PdCo3 (space group R-3m)
functional: MACE-MPA-0 (machine-learned potential)
shear modulus (Hill average): 95.39 GPa
Young's modulus (Hill average): 244.9 GPa
elastic constant C11: 334.4 GPa
elastic constant C12: 135.5 GPa
elastic constant C13: 97.64 GPa
elastic constant C33: 366.1 GPa